Calculations on the band of the bend of OH bonded to Si (mixed with the Si-O stretch of OH bonded to Si; the higher in wavenumber of 2 such; one mode per cell) at the reacting site after the step Hf-O-H* + SiCl4 → Hf-O-SiCl3* + HCl (earlier: HfCl4 binds at O-H and loses Cl as HCl, then H2O replaces the grafted group's Cl with OH, releasing HCl (three times)) on (101)-oriented alpha-cristobalite SiO2 with 4.9 Q3 Si-OH surface sites per nm² (1.6 nm² supercell) with rev-vdW-DF2 (remark: such values missed their lab check in r2SCAN+rVV10; the product may have lower forms) yield a band position (harmonic approximation) of 1014 cm⁻¹.